[r2SCAN] Sr₁₆ZrGe₁₅O₄₈ (space group Fm3̄m, No. 225), temperature: 300, carriers: electrons, doping: 19: best-to-worst-axis S²σ ratio at 300 K from AMSET, at the electron concentration that maximizes the best-axis S²σ = 1.0, peak n-type ZT at 300 K with an assumed lattice thermal conductivity = 0.10, deformation potential Ξ of the conduction band = 11.6 eV, high-frequency dielectric constant used as input to AMSET = 4.2, DC dielectric constant specified in the AMSET settings = 21.6